Calculated properties

r2SCAN+rVV10 run on TlIn₄Br₅ (space group Immm, #71) finished: field gradient Vzz (Tl) = 0.25 ×10²¹ V/m², field gradient's asymmetry (Tl) = 0.33
r2SCAN+rVV10 shifted to the HSE06 gap run on C₁₀H₂₀MoN₂O₂ (space group P-1, #2) finished: onset of direct absorption at 1 per μm = 3.08 eV, theoretical onset above band gap = 0.01 eV, onset of direct absorption at 10 per μm = 3.08 eV, direct absorption at 589 nm = 0.00 per μm, efficiency of an ideal solar cell 0.5 μm thick by direct absorption = 1.8 %